Calculated properties

r2SCAN predicts that triclinic CsW4S8 in P-1 has an E_form of -0.93 eV per atom.